Simulation summary

SrPd$_{5}$As$_{3}$ (space group Cmcm) by r2SCAN meta-GGA → total magnetic moment per atom 0.00 μ_B/atom
SrAg$_{4}$Sb$_{2}$ (space group R-3m) by r²SCAN+rVV10 → total magnetic moment per atom 0.00 μ_B/atom
weberite strontium pyroantimonate by r²SCAN+U → total magnetic moment per atom 0.00 μ_B/atom
BaCuScTe3 (space group Cmcm) by r2SCAN meta-GGA → total magnetic moment per atom 0.00 μ_B/atom